First-principles data

We ran r²SCAN on orthorhombic WRh2Ir in Amm2 and found that its interband ε2 (3 eV) is 43 and its interband ε2 (5 eV) is 11. When orthorhombic SrSn4 in Imma is calculated with r²SCAN, the interband ε2 (3 eV) is 10 and the interband ε2 (5 eV) is 4.3. We ran r2SCAN+rVV10 on tetragonal In2GaSe4 in I-42m and found that its interband ε2 (0.5 eV) is 1.1, its interband ε2 (0.75 eV) is 0.76, its interband ε2 (1 eV) is 0.73, its interband ε2 (1.25 eV) is 0.92, its interband ε2 (1.5 eV) is 1.6 and its interband ε2 (2 eV) is 0.91. We ran r²SCAN on monoclinic YSc2Mg8 in C2/m and found that its interband ε2 (0.5 eV) is 96, its interband ε2 (0.75 eV) is 62, its interband ε2 (1 eV) is 40, its interband ε2 (1.25 eV) is 33, its interband ε2 (1.5 eV) is 26 and its interband ε2 (2 eV) is 18.